Computed values

## Si₀.₅Ge₀.₅(100)-(2×1):H, one H per dimer atom, with an F areal density of 6.5 nm⁻² replacing H, recoil ejection of F from the surface, kick along the outward normal to the F atom, which has 1 F-Si bond to the surface and is outermost, 1.22 nm² cell at 0 K, one trajectory after a recoil of 4.745 eV, the departing fragment being the kicked atoms with any ligands that hung on them, less any that have broken away
r²SCAN molecular dynamics results
remark: may be off, as the trajectory didn't conserve energy well
maximum decelerating force on the outgoing fragment: 4.58 eV/Å
Δz at F_max for the departing fragment: 1.29 Å

## hydroxylated monoclinic HfO2(001), with 7.6 bridging OH per nm², then modified (OH replaced by Br: 0.9 per nm²), recoil ejection of HfBr from the surface, single-trajectory MD, 17.0 eV recoil of the whole HfBr group along the outward surface normal, 6 Hf-O bonds to the surface, Hf 2.44 Å below the highest atom, 1.06 nm² cell, 0 K, departing fragment including ligands taken along by the kicked atoms and excluding any that broke off
r²SCAN molecular dynamics results
remark: may be off, as the trajectory didn't conserve energy well
maximum decelerating force on the outgoing fragment: 5.73 eV/Å
Δz at F_max for the departing fragment: 2.55 Å